Simulation summary

ZnMgGe2AsP3 [P1]
functional: DD-r2SCANH with spin-orbit coupling
DD-r2SCANH minimum direct gap minus fundamental gap: 0.19 eV

Mg4As2Te [I-4m2]
functional: r2SCAN
net magnetization: 0.0 μ_B/atom

Zr8Ba9TeO27 [Cm]
functional: DD-r2SCANH with spin-orbit coupling
computed band gap: 3.3 eV

HgMnTe3O12 [P2/c]
functional: r2SCAN+U
remark: the magnetic order is undecided
largest local moment: 2.59 μB
saturation magnetic polarisation J_s: 0.15 T
energy of the lowest non-ferromagnetic order relative to the ferromagnetic state: 0.0 meV per magnetic atom